DFT results

ScCo2Ga3 (Cmcm) by HISS → volume per atom 14.3 Å³/atom
triclinic Al2Se2S (P1, no. 1) by DFT-HSE06 → volume per atom 24.3 Å³/atom
monoclinic ordered Mg0.5Hg0.25Zn0.25Se0.25S0.75 (Cm, no. 8) by PET-OMat-S (machine-learned potential) → volume per atom 24.1 Å³/atom
orthorhombic Al5CuAg2 (Cmmm, no. 65) by MACE-MPA-0 (machine-learned potential) → volume per atom 15.9 Å³/atom
orthorhombic SnZrS3Se (Pmn2_1, no. 31) by HSE06+D3 → volume per atom 24.5 Å³/atom
tetragonal Pd4Pt4Mg (I4/mmm, no. 139) by vdW-DF2 → volume per atom 17.0 Å³/atom
orthorhombic AlGa2Ca (Pnma, no. 62) by SevenNet-0 (machine-learned potential) → volume per atom 21.6 Å³/atom
tetragonal tungsten trisulfide (WS3) (P4/nmm, no. 129) by HSE12 → volume per atom 31.8 Å³/atom
tetragonal Ga2In2Ca (I4/mmm, no. 139) by DFT-r2SCAN → volume per atom 23.7 Å³/atom
rhombohedral GaPtBa2 (R3m, no. 160) by DFT-PBEsol → volume per atom 36.6 Å³/atom
MgZn3Se2S2 (Cmm2) by PBEsol+D3 → volume per atom 21.5 Å³/atom
orthorhombic Cr2Mo4WTiC8 (Fmm2, no. 42) by MACE-MPA-0 (machine-learned potential) → volume per atom 9.9 Å³/atom
GaAlBP3 (Imm2) by PET-OMAD-S (machine-learned potential) → volume per atom 17.1 Å³/atom
La2Ag3Ni (Pmm2) by MACE-MPA-0 (machine-learned potential) → volume per atom 24.0 Å³/atom
Zr4AgAu3Zn8 (Imm2) by DFT-HSE06 → volume per atom 17.2 Å³/atom
PtAl4Si (R-3m) by DFT-r2SCAN → volume per atom 17.5 Å³/atom
trigonal Ir3Mg2Sb (P-3m1, no. 164) by DFT-r2SCAN → volume per atom 15.4 Å³/atom
monoclinic PtPd3Fe (Cm, no. 8) by DFT-HSE06 → volume per atom 14.7 Å³/atom
InAlS2 (I4/mcm) by PET-MAD-S 1.6 (machine-learned potential) → volume per atom 23.0 Å³/atom
monoclinic GaZn2AgBa (C2, no. 5) by DFT-PBEsol → volume per atom 21.8 Å³/atom
tetragonal ordered Ta0.2Nb0.8Mn (P4/mmm, no. 123) by MACE-MPA-0 (machine-learned potential) → volume per atom 14.4 Å³/atom
orthorhombic AgYCd2 (Imm2, no. 44) by DFT-HSE06 → volume per atom 22.0 Å³/atom
triclinic ordered ZnSnP1.5Sb0.5 (P1, no. 1) by DFT-r2SCAN → volume per atom 24.6 Å³/atom
trigonal Na15RbCs2As6 (P31m, no. 157) by DFT-r2SCAN → volume per atom 29.9 Å³/atom